Calculated properties

Y2S3 (Pnma), (010)-oriented surface, 3.8 Å thin film
functional: MACE-MPA-0 (machine-learned potential)
specific surface energy: 0.4 J/m^2

Ni2Pd2Au3In2 (Cm)
functional: HSEsol
volume: 15 A^3/atom

MoN (P3m1), Ti substituting for Mo, 1 in 18
functional: r²SCAN
substitution energy: -3.6 eV

MnAsSe (P21/c), (001)-oriented surface, 5.3 Å thin film
functional: HSE06
remark: doubtful
work function Φ: 4.8 eV

Rh3CuGa4 (C2/m), Co substituting for Rh (12-fold site), 1 in 12
functional: MACE-MPA-0 (machine-learned potential)
remark: doubtful: it relaxed to a cell whose proportions differ from the given one's by over 8%
substitution energy: 0.8 eV

Ti7Ni3 (P63mc), (10-10)-oriented surface, 13.5 Å thin film
functional: r²SCAN
work function Φ: 3.3 eV

PtTe, (101)-cut slab, ≈14 Å thick, Te → Se substitution at the outermost Te sites
functional: SOGGA
ionisation energy: 5.0 eV

Ni5Cu7 (Pmm2), neutral nickel vacancy (site 2 of 5), supercell size: 48 atoms
functional: PBEsol
DOS near EF (about ±0.4 eV): 0.990 states/eV per atom
spin polarization around the Fermi energy: -21.18 %
total magnetic moment per cell: 4.394 Bohr magnetons
highest spin magnetic moment among all atomic sites: 0.392 Bohr magnetons

C15 TiCr2, hafnium incorporated on the chromium sublattice, 1/16 substitution
functional: r²SCAN+rVV10
substitution energy: 1.5 eV

Pb3Sn2SSe4 (I4/mmm), (100)-oriented surface, 8.5 Å thin film
functional: optPBE-vdW
electron affinity: 3.8 eV

CoNi2 (P-3m1), (0001)-oriented surface, 6.0 Å thin film
functional: r²SCAN
net magnetic moment μ: 1.1 μ_B/atom

MgZrNb2O8 (P2), Lu substituting for Zr, 1 in 4
functional: PBEsol
substitution energy: 2.3 eV

Mg2Cd4S4TeSe (Cm)
functional: HSE06
formation energy: -0.9 eV atom⁻¹

Ca2Cu7Al3 (P2/m), Hg substituting for Al (next to 2 Al and 6 Cu), 1 in 6
functional: HSE06
remark: doubtful: it includes the strain energy of another functional's geometry
substitution energy: 0.4 eV

CsK2InCl6 (R3), neutral interstitial indium, supercell size: 40 atoms, reference: pure elements
functional: HSE06
E_form: 1.2 eV

La4Sn3PbO4 (I4mm)
functional: HISS
remark: doubtful
DOS near EF (about ±0.4 eV): 0.182 states/eV per atom

Mg4RhAu2Ag (R-3m), (11-20)-oriented surface, 11.3 Å thin film
functional: r²SCAN
DOS near EF (about ±0.2 eV): 0.365 states/eV per atom

ordered Sc4Sn0.5Ge1.5N (Amm2)
functional: r²SCAN
DOS near EF (about ±0.4 eV): 0.651 states/eV per atom
ΔE_mix vs. I4/mmm Sc4Sn2N and I4/mmm Sc4Ge2N: 12.48 meV atom⁻¹

ordered RbCl0.8I0.2 (I4/mmm)
functional: SG4
average ε∞: 2.414
directionally averaged long-wavelength refractive index: 1.554
double refraction (ne − no): -0.007

In2Te3 (P1), two-dimensional (2D) nanosheet, 1L
functional: rVV10
CBM effective mass: 0.20 mₑ

U2Pt2In (P4/mbm), (100)-oriented surface, 11.5 Å thin film
functional: LDA
remark: not the ground state
calculated electronic band gap: 0.0 eV
experimental value: bulk U2Pt2In (U3Si2 type, P4/mbm): band gap 0 eV (a metal, no gap)

MgAu5Bi (P4/mmm)
functional: PBEsol
DOS near EF (about ±0.4 eV): 0.354 states/eV per atom

HfTa2C2 (Immm), neutral antisite tantalum on the hafnium sublattice, supercell size: 35 atoms
functional: HSE06
DOS near EF (about ±0.4 eV): 0.260 states/eV per atom

Na3Fe3Se6HO23 (P1)
functional: PBEsol
highest spin magnetic moment among all atomic sites: 3.752 Bohr magnetons

Co2NiCu2 (I4mm), (110)-oriented surface, 5.2 Å thin film
functional: PBEsol
DOS near EF (about ±0.2 eV): 1.284 states/eV per atom
spin polarization around the Fermi energy: -73.67 %
highest spin magnetic moment among all atomic sites: 1.891 Bohr magnetons

Mg2YAg, (110)-cut slab, ≈7 Å thick, Mg → Hg substitution at the outermost Mg sites
functional: r²SCAN
work function Φ: 3.6 eV

SrYF5 (C2/c)
functional: HLE16
calculated largest energy gap near the Fermi level: 8.377 eV
calculated E_LUMO − E_HOMO: 8.377 eV

Y3Cu2In3 (P-62m)
functional: PET-OMat-S (machine-learned potential)
volume: 23 A^3/atom

Mn2Co3Ge (P-3m1), (10-10)-oriented surface, 6.9 Å thin film
functional: r²SCAN
net magnetic moment μ: 1.7 μ_B/atom

CsCaMnCl6 (C2), (100) surface, 3.5 Å film
functional: HSE06
net magnetic moment μ: 0.4 μ_B/atom

ScZrPSe (R3m), (11-20) surface, 7.3 Å film
functional: HISS
remark: doubtful: it includes the strain energy of another functional's geometry
specific surface energy: 1.4 J/m^2

Fe2Ir (C2/m), (110)-oriented surface, 7.9 Å thin film
functional: HISS
remark: doubtful: the run may have ended in a false, metastable or unconverged electronic or spin state
net magnetic moment μ: 2.6 μ_B/atom